The ligand transfer Cl* + Sn(acac)2 → acac* + SnCl(acac), which hands acac to a top Hf atom (originally bonded to 4 O and 3 Cl) on Cl-terminated m-HfO2(-111) (9.2 Cl nm⁻²) (1.31 nm² supercell) was studied in RPBE//r2SCAN+rVV10 (remark: r2SCAN+rVV10 missed its lab check on barriers; a far lower form of the product probably exists; a lower path may exist; includes the strain of a crowded layer; the saddle may be that of another motion), where its reverse barrier (from the adsorbed products) equals 2.25 eV.

Within HISS, an N vacancy near the interface of Al2O3 on Al0.25Ga0.75N(0001) (4.0 Å into the Al0.25Ga0.75N from interface 1, the Ga face, (0001), of Al0.25Ga0.75N against Al2O3, total charge +2, reaction: H in the N vacancy → the vacancy + H on a nearby anion) (remark: one path at one site in one model; the products have a lower arrangement; not checked against measurements) is found to have a reverse barrier of 0.91 eV and a reaction energy (final less initial state) of 1.69 eV.

The reaction Ge2H6(g) → GeH3* + GeH3* (dissociative adsorption; GeH3 goes to the Si atom and GeH3 to the C atom) at the two atoms of one dimer (bare Si and bare C) on otherwise hydrogen-terminated Si(001) 2x1 surface (2.36 nm² supercell) was studied in ωB97M-V//r2SCAN+rVV10 (remark: r2SCAN+rVV10 missed its lab check on barriers; other bonds change too; the product isn't quite the equation's), where its reverse barrier equals 1.39 eV.

Within DFT (r2SCAN), oxygen vacancy (V_O) close to the interface between amorphous HfO2 and amorphous In3GaZn2O8 (1.2 Å into the amorphous HfO2 from interface 2, total charge +2, reaction: H in the O vacancy + H on a nearby anion → the vacancy + H2) (remark: one path at one site in one model; an end point may not be fully relaxed; may include a change elsewhere in the stack; not checked against measurements) is found to have a reverse barrier of 0.43 eV.

The ligand transfer O* + NbCl5 → O-NbCl4* + Cl*, which hands Cl to a top In atom (originally bonded to 5 O) on bare bixbyite In2O3(111) (1.78 nm² cell) was studied in HSE06-D3(BJ)//r2SCAN+rVV10 (remark: not checked against measurements; a higher saddle may lie on the way; other bonds change too), where its reverse barrier equals 2.14 eV.

The etch step *Sr + *OH + HF(g) + NH3(g) → *Sr-F + H2O(g) + NH3(g) (HF turning OH into H2O, with NH3 as the proton's relay, with its F going to Sr) on hydroxylated tetragonal SrTiO3(001), SrO-ended, with 3.3 OH that bridge two Sr and 3.3 lattice OH per nm² (1.21 nm² cell) was studied in ωB97M-V//r2SCAN+rVV10 (remark: not checked against measurements; a barrierless path may exist; a higher saddle may lie on the way; the saddle covers only a later part of the step; the saddle covers only part of the step; the saddle may be that of another motion; the surface is metastable, as it has a lower form), where its reverse barrier (from the adsorbed products) equals 0.63 eV.

Within RPBE//r2SCAN+rVV10, the etch step (*O)SiF3 + HCOOH(g) → *OH + SiF3(OCHO)(g) (HCOOH breaking the last Si-O back bond; once the site has reacted with 2 HF) on a-SiO2 surface with OH coverage of 4.1 nm⁻² (reacting Si initially has nearest neighbors F at 1.56, 1.57 and 1.57 Å and O at 1.60 Å and loses its bond to the one at 1.60 Å, 1.45 nm² cell) (remark: r2SCAN+rVV10 missed its lab check on barriers; a higher saddle may lie on the way; one patch of a glass that a learned potential made; one site of one small amorphous model; the saddle covers only a later part of the step; the saddle covers only part of the step; the surface is metastable, as it has a lower form) is found to have a reverse barrier (from the adsorbed products) of 0.26 eV.

Within r2SCAN+rVV10, the reaction SiCl4 → SiCl3* + Cl* (dissociative adsorption) on adsorbate-free Ru(0001) (1.01 nm² supercell) (remark: this method missed its lab check on barriers; other bonds change too) is found to have a reverse barrier of 2.89 eV.

near-interface regular oxygen atom, a-Al2O3 on a-InGa3Zn2O8 (0.4 Å into the amorphous Al2O3 from interface 2, total charge +1, reaction: O-H → H on another O, sought towards the channel's middle) was studied in hybrid DFT (HSE06) (remark: one path at one site in one model; not checked against measurements), where its reverse barrier equals 0.90 eV.

A Si dangling bond (backed by three Si, a centre of the Pb family) near the interface of SiO2 on Si(110) (0.7 Å into the Si from interface 2, total charge 0, reaction: Si• + H2O → Si-OH + H) was studied in LC-ωPBE (remark: one path at one site in one model; the bonds that change differ from those named; the released atom ends up bonded, not free; the products have a lower arrangement; not checked against measurements), where its reverse barrier equals 0.57 eV.

Within r2SCAN+rVV10, the etch step (*Ge)2(*GeCl)SiCl + Cl(g) → (*Ge)2SiCl2 + *GeCl• (Cl• breaking the Si-Ge dimer bond, from the Si side; Ge in place of three of the site's Si neighbours) on Si(100)-(2×1) passivated with one Cl per dimer atom (two per dimer) (1.18 nm² supercell) (remark: this method missed its lab check on barriers; its electronic state is in doubt; other bonds change too; semilocal DFT tends to lower or remove radicals' barriers; the etchant has already bound at the start; the saddle covers only part of the step; the saddle may be that of another motion) is found to have a reverse barrier of 0.66 eV.

Within DFT (r2SCAN), an N vacancy near the interface of Si3N4 on polar Al0.25Ga0.75N surfaces (3.9 Å into the Al0.25Ga0.75N from interface 1, the metal face, (0001), of Al0.25Ga0.75N against Si3N4, total charge +2, reaction: H in the N vacancy → the vacancy + H on a nearby anion) (remark: one path at one site in one model; the products have a lower arrangement; not checked against measurements) is found to have a reverse barrier of 0.76 eV and a reaction energy (final less initial state) of 1.44 eV.